β-Ga2O3 (C2/m) with Ta on 2.5% of the Ga sites (9.5×10²⁰ cm⁻³) (periodic array of neutral dopants, site beside 6 O, at the undoped r2SCAN lattice, site symmetry m, no spin-orbit coupling) was studied in DFT-r2SCAN (remark: not checked against measurements), where its EF relative to the CB edge equals 1.050 eV. Mo diffusion in the fcc Ir matrix, away from grain boundaries was studied in DFT-PBEsol (remark: the same calculation in r2SCAN missed its lab check), where its Qd, including any defect formation equals 4.96 eV. Within DFT-HSE06, the Ti–F complex (Ti_Zr–F_i) in monoclinic ZrO2 (P21/c, no. 14) (charge -2, spin 1/2, about C1 symmetry, nucleus: Ti with 7 O at 1.97 to 2.44 Å, part of the defect and with the most spin) is found to have a net unpaired spin inside the atomic Voronoi polyhedron of 0.903 electrons, an integrated s spin density inside the atomic PAW sphere of 0.006 electrons, a p-orbital spin population in the atom's PAW sphere of 0.007 electrons and an integrated d spin density inside the atomic PAW sphere of 0.862 electrons. Within PW6B95-D3(BJ)//ωB97X-D3(BJ), the vapor-phase exchange reaction [Sn(N(CH3)2)4] + Si2H6 → [SnH(N(CH3)2)3] + CH3N(CH3)SiH2SiH3 (remark: not checked against measurements) is found to have a singlet TS enthalpy relative to isolated reactants (T = 298 K) of 21.4 kJ/mol. Within ωB97M-V//ωB97X-D3(BJ), the gas-phase dissociation SbH(tBu)2⁺ → SbH(tBu)⁺ (rearranged) + tBu (remark: not checked against measurements) is found to have a dissociation energy (T = 0 K) of 2.02 eV. an antiparallel bilayer of MoGe2N4 sliding from AbBcBbA BaAcAaB to AbBcBbA CbBaBbC stacking (stacking listed bottom to top, anions in uppercase) was studied in DFT (LDA) (remark: not checked against measurements), where its in-plane lattice parameter a constrained to the monolayer value equals 2.979 Å, its sliding barrier (out of AbBcBbA BaAcAaB stacking) equals 47.39 meV per unit cell, its sliding barrier per area (out of AbBcBbA BaAcAaB stacking) equals 6.167 meV/Å², its sliding barrier (out of AbBcBbA CbBaBbC stacking) equals 0.60 meV per unit cell and its peak interlayer shear stress (out of AbBcBbA BaAcAaB stacking) equals 1273 MPa. An O atom (bonded to 2 Ga and 2 Zn; to 2 Ga and 1 Zn without the defect; 3.09 Å from the defect) at interstitial H (charge -1; as a hydroxyl; nearest metals Ga at 2.3 Å, Zn at 2.6 Å, Zn at 2.7 Å, Ga at 2.7 Å and Ga at 3.4 Å) in amorphous Ga-Zn oxide (Ga:Zn = 1:5) was studied in HSE06 on r2SCAN geometries (remark: such values missed their lab check; a learned potential made the glass; metals trap two of the electrons, and in HSE06 such forms are almost never as stable as charge +1; the sign means little, as η is near 1), where its NQCC C_Q for ¹⁷O equals 4.25 MHz. The B–Sn complex (BC–SnC) in cubic diamond (C) (charge 0, spin 1/2, about C3v symmetry, nucleus: C with 3 C at 1.50 to 1.51 Å and 1 Sn at 1.89 Å, 3.16 Å from the atom with the most spin, mean of 3 alike) was studied in DD-PBE0 on HSE06 geometries, where its ¹³C isotropic hyperfine parameter a_iso equals 4.70 MHz, its ¹³C anisotropic hyperfine parameter b (A∥ = a + 2b) equals 3.95 MHz and its net unpaired spin inside the atomic Voronoi polyhedron equals 0.029 electrons. Within B2GP-PLYP-D3(BJ)//ωB97X-D3(BJ), the gas-phase dipolar dissociation e⁻ + NbCl5(py) → NbCl5⁻ + py⁺ + e⁻ (py: pyridine) (remark: not checked against measurements) is found to have a thermochemical reaction threshold ΔE(0 K) of 7.31 eV. Within PBEsol ΔSCF on r2SCAN geometries, As on Ga's site next to Be on Ga's site in zinc-blende GaAs (F-43m) (charge +1, atom: Be with 4 As at 2.27 to 2.34 Å, part of the defect) (remark: such values missed their lab check, which had only other elements; one k-point can split like atoms by about 0.3 eV; less sure, as charge may have moved towards the hole) is found to have a Be 1s BE shift referenced to the beryllium-on-gallium defect with charge -1 of 0.50 eV. a zero-bias junction of w-Ga0.67Sc0.33N(0001) with Zr-terminated ZrN(111) on both sides (8 cation planes thick, ordered alloy with zigzag chains of the rarer cation, rock-salt ZrN strained to fit the film, single domain, at the interface that the polarization points toward) was studied in r2SCAN+rVV10 (remark: not checked against measurements; an interface reacted), where its areal density of N(film)–Zr(electrode) contacts equals 31.7 per nm², its minimum N(film)–Zr(electrode) interatomic distance d_min equals 2.15 Å, its ⟨d⟩ of N(film)–Zr(electrode) contacts equals 2.16 Å, its areal density of Ga(film)–Zr(electrode) contacts equals 14.1 per nm², its minimum Ga(film)–Zr(electrode) interatomic distance d_min equals 3.29 Å and its ⟨d⟩ of Ga(film)–Zr(electrode) contacts equals 3.44 Å. Within rev-vdW-DF2 on r2SCAN+rVV10 geometries, the reaction Zn-O + H2S → Zn-SH + H-O of one molecule with one Zn-O bond in vitreous InGaZnO4 (at one 1.97 Å bond picked for a low transition state and for a low product, with the attacked Zn bonded to 4 O, and the leaving O to 2 Zn and 2 In at angles of 84°, 113° and 166° to the bond) (remark: the same calculation in r2SCAN+rVV10 missed its lab check on reaction energies; a learned potential made the glass; other bonds change too; the search is unsure in glasses with a metal; the attacked bond doesn't fully break) is found to have an energy of the product minus that of the free molecule plus the empty glass of -0.04 eV. Within binary-encounter-Bethe (BEB) theory on G0W0 levels//ωB97X-D3(BJ), gaseous Pt(CO)2(OH2) (name: aquadicarbonylplatinum) (remark: not checked against measurements) is found to have a rate coefficient for ionization by electron impact (Maxwell–Boltzmann distribution, k_BT_e = 2 eV) of 7.5e-16 m³/s, a rate coefficient for ionization by electron impact (Maxwell–Boltzmann distribution, k_BT_e = 3 eV) of 4.8e-15 m³/s, a rate coefficient for ionization by electron impact (Maxwell–Boltzmann distribution, k_BT_e = 5 eV) of 2.6e-14 m³/s and a rate coefficient for ionization by electron impact (Maxwell–Boltzmann distribution, k_BT_e = 10 eV) of 1.2e-13 m³/s. Within PBE0-D3(BJ)/SMD//B3LYP-D4 with no outer waters, the aqueous reduction reaction [TiOCl3(H2O)2]⁻ + H⁺ + e⁻ ⟶ [TiCl3(OH)(H2O)2]⁻ (remark: the same calculation in ωB97M-V/SMD missed its lab check; the method's mean absolute error on like measurements is 0.38 V) is found to have a standard electrode potential relative to the standard hydrogen electrode (SHE) of -0.03 V. the first transition state in the aqueous cleavage of the Si-N bond of Si(NHSiH3)2(NH2)-NHSiH3 (a cluster model of silicon nitride) by F⁻ with NH4⁺ (3 further explicit waters, etchant at 1 mol/L, its parts already together, associative path; at this point: Si-F forms) was studied in B3LYP-D4/C-PCM, where its Si–N distance to the leaving group equals 1.712 Å, its imaginary-mode frequency νi (magnitude) equals 124 cm^-1, its Si-F distance (forming bond) equals 2.263 Å and its bond angle between the attacking and departing groups equals 80 deg. A Zn atom (neighbours O at 1.90, 1.93 and 1.94 Å; H at 1.62 Å; nearest metal Zn at 3.05 Å; 1.62 Å from the defect) at an O vacancy holding two H (charge 0; as two H on metals; the missing O was bonded to 2 In, 1 Ga and 1 Zn; nearest metals Zn at 2.1 Å, In at 2.2 Å, Ga at 2.3 Å, In at 2.4 Å and In at 3.3 Å) in a-InGaZnO (In:Ga:Zn = 1:2:1) was studied in DFT-r2SCAN (remark: such values missed their lab check; a learned potential made the glass), where its ⁶⁷Zn quadrupole coupling C_Q (eQV_zz/h) equals 13.7 MHz and its quadrupolar asymmetry parameter ηQ equals 0.48. Within r2SCAN+rVV10, a C atom (in a molecule with no bond to the surface; bonded to 4 C; C-C 1.51 to 1.54 Å) of intact adsorbed 2,2,6,6-tetramethyl-3,5-heptanedione (enol) on hydroxyl-covered (0001) face of alpha-Al2O3 bearing 15.3 bridged OH groups per square nanometre (adsorbed at a surface density of 0.73 × 10¹⁴ per cm²) is found to have a Δz above the uppermost heavy atom of the adsorbate-free surface of 4.1 Å. The Be–H complex (Be_Ga–H_i) in wurtzite GaN (P63mc, no. 186) (charge state 0) was studied in DFT-r2SCAN (remark: such values missed their lab check), where its initial-state N 1s core-level binding energy shift relative to the pristine crystal, averaged over 3 atoms at 1.9 Å from the defect center (lower value of 2 inequivalent site types at that distance) equals -0.27 eV, its initial-state N 1s core-level binding energy shift relative to the pristine crystal for an atom 1.9 Å from the defect center (higher value of 2 inequivalent site types at that distance) equals 0.37 eV, its N 1s binding energy shift relative to defect-free bulk in the initial-state approximation (single atom 3.5 Å from the defect centre) equals -0.04 eV and its N 1s binding energy shift relative to defect-free bulk in the initial-state approximation (single atom 3.8 Å from the defect centre) equals -0.06 eV. A neutral Ge atom on Ga's site in clean GaSb(110) (1.58 nm² cell) was studied in HSE06-D3(BJ)//r2SCAN+rVV10 (remark: r2SCAN+rVV10 missed its lab check), where its E_seg(6→surface), negative = favourable equals -0.74 eV, its E(layer 2) − E(layer 6) equals -0.22 eV, its E_seg(6→3), negative = favourable equals -0.18 eV and its layer-6-to-layer-4 segregation energy, negative values favour segregation equals -0.01 eV. Cr at the Σ11 (113)[1-10] symmetric tilt grain boundary in fcc Cu (one solute atom per 0.85 nm²) was studied in DFT-r2SCAN (remark: not checked against measurements), where its solute energy at the most stable free-surface site on either side of the fracture, relative to substitutional solution in bulk Cu (negative = segregates) equals -0.15 eV. gaseous Ti(OMe)4(OMe2) (name: (dimethyl ether)tetramethoxotitanium) was studied in binary-encounter-Bethe (BEB) theory on G0W0 levels//ωB97X-D3(BJ) (remark: not checked against measurements), where its rate coefficient for ionization by electron impact (Maxwell–Boltzmann distribution, k_BT_e = 2 eV) equals 7e-16 m³/s, its rate coefficient for ionization by electron impact (Maxwell–Boltzmann distribution, k_BT_e = 3 eV) equals 5.8e-15 m³/s, its rate coefficient for ionization by electron impact (Maxwell–Boltzmann distribution, k_BT_e = 5 eV) equals 3.9e-14 m³/s and its rate coefficient for ionization by electron impact (Maxwell–Boltzmann distribution, k_BT_e = 10 eV) equals 2.1e-13 m³/s. An O atom (of a hydroxyl; neighbours Zn at 2.03 Å (which has 4 O), In at 2.17 Å (6 O), In at 2.40 Å (6 O); H at 1.000 Å; 1.0 Å from the defect) at two interstitial H from a split H2 (charge 0; as one H on metal and a hydroxyl; the metals nearest to either H are Zn at 1.6 Å, Zn at 2.4 Å, In at 2.5 Å, Zn at 2.6 Å and In at 2.7 Å) in non-crystalline In-Zn oxide of metal composition In:Zn = 2:1 was studied in r2SCAN ΔSCF (remark: a learned potential made the glass), where its EB(O 1s) − ⟨EB(O 1s, defect-free film)⟩ equals 1.72 eV. gaseous CrO2(OH)(OtBu)⁻ (doublet, anion of: (tert-butoxo)(hydroxo)dioxochromium) was studied in ωB97X-D3(BJ), where its charge on the Cr atom from Hirshfeld population analysis (HPA) equals 0.64 e, its Hirshfeld charge on each terminal O atom bonded to the central Cr equals -0.46 e, its sum of Hirshfeld atomic charges over the OH ligand equals -0.33 e, its Hirshfeld charge of the tert-butoxy group equals -0.40 e, its spin population (Hirshfeld) of the chromium atom equals 0.99 and its Hirshfeld spin population on each terminal O atom bonded to the central Cr equals -0.04. the reaction Ti(CH3CH(CH3)O)3(CH3C(CH3)O)* → Ti(CH3CH(CH3)O)3* + CH3C(CH3)O* on Si/Ti-terminated C54-TiSi2(131) (axes a < b < c) was studied in harmonic transition-state theory on optB88-vdW//rev-vdW-DF2 (remark: the same calculation in rev-vdW-DF2 missed its lab check on barriers), where its log10(kf/s⁻¹) at 200 °C equals 4.7, its log10(kf/s⁻¹) at 300 °C equals 6.2, its log10(kf/s⁻¹) at 400 °C equals 7.3 and its log10(k_rev/s⁻¹) at 300 °C, per site at unit coverages equals -5.6. The W–vacancy complex (WHf–VO) in ordered Hf0.5Zr0.5O2 (Pc, no. 7) (polar orthorhombic phase, Hf and Zr in alternate (001) planes, charge 0, spin 1, on the O site with 2 Hf and 2 Zr at a mean 2.19 Å, about C1 symmetry, nucleus: Zr with 6 O at 2.04 to 2.36 Å, 3.3 Å from the atom with the most spin) was studied in r2SCAN on HSE06 geometries (remark: not checked against measurements), where its quadrupolar coupling constant of ⁹¹Zr equals -24.9 MHz. Within PBEsol on rescaled r2SCAN geometries, a freestanding (110) thin film (t = 4.8 nm) of Al2Cu (I4/mcm, no. 140) (45-layer slab, Al-terminated on both sides, outermost Al–Al interlayer spacing 1.35 Å before relaxation, transport along [001] at 300 K) (remark: not checked against measurements) is found to have a ballistic conductance per unit width G/W of 55.6 G₀/nm, a ballistic conductance per unit area of 0.894 ×10¹⁵ S/m², a Sharvin conductance per unit area relative to the bulk value of 0.782 and a conductivity ratio σ/σ_bulk assuming equal, constant relaxation times of 0.656. Ca replacing Zr (CaZr) in ZrN (Fm-3m, no. 225) was studied in optB86b-vdW on r2SCAN geometries (remark: not checked against measurements), where its solution energy of Ca relative to bulk Ca and bulk Zr equals 0.84 eV. Within PBEsol ΔSCF on r2SCAN+rVV10 geometries, a surface O atom (bonded to H and Si, and to Al of the adsorbate; level with the adsorbate-free surface's top heavy atom) beside the adsorbed product of the step O-AlEt2* → O-Al(CH2CH2)* + C2H6 (earlier: AlEt3 monomer binds at O-H and loses Et as C2H6) on α-cristobalite SiO2(101) with 4.9 Q³ silanols/nm² (adsorbed at a surface density of 0.61 × 10¹⁴ per cm²) (remark: its lab check passed, but had no case like this; the product may have lower forms) is found to have an O 1s binding energy (referenced to the vacuum level of the adsorbate-free surface, calibrated to one measured line) of 540.21 eV and an oxygen 1s core-electron binding energy shift (ΔCEBE) from the same level in the substrate of 2.26 eV. Within RPBE ΔSCF on r2SCAN+rVV10 geometries, a surface Ni atom (bonded to H and 9 Ni, and to N of the adsorbate; 0.2 Å above the adsorbate-free surface's top heavy atom) beside the adsorbed product of the step N2H4 → NHNH2* + H* (N2H4 dissociates at a bond to H) on bare Ni(111) (coverage 1.20 per nm²) (remark: the product may have lower forms; about the mean of a spin-split line) is found to have a nickel 2p3/2 core-electron binding energy shift (ΔCEBE) from the same level in the substrate of 0.14 eV. GaAlAs2 (P-4m2) with Cd on 12.5% of the Ga sites (1.4×10²¹ cm⁻³) (ordered alloy, periodic array of neutral dopants, at the undoped r2SCAN lattice, no spin-orbit coupling) was studied in HSE06 on r2SCAN geometries (remark: not checked against measurements), where its hole Fermi energy (Ev − EF) with the acceptors replaced by host atoms and their holes compensated by jellium equals 0.297 eV. Y in an interstitial position (Y_i) in WN (Pm-3m, no. 221) was studied in DFT-r2SCAN, where its Bader charge on Y equals 1.73 e, its magnetic moment on the Y atom equals 0 μB, its defect relaxation volume equals 13.8 Å3 and its shortest Y-N interatomic distance equals 2.20 Å. An O atom (neighbours Ga at 1.82 Å (which has 3 O), Ga at 1.89 Å (5 O), In at 2.10 Å (6 O); 2.7 Å from the defect) at an O vacancy (charge 0; the missing O was bonded to 3 Ga; nearest metals Ga at 1.4 Å, Ga at 1.6 Å, Ga at 2.3 Å, In at 3.2 Å and In at 3.7 Å) in non-crystalline In-Ga oxide of metal composition In:Ga = 1:2 was studied in r2SCAN ΔSCF (remark: not checked against measurements; a learned potential made the glass; includes a lasting rearrangement of the glass), where its EB(O 1s) − ⟨EB(O 1s, defect-free film)⟩ equals -0.88 eV.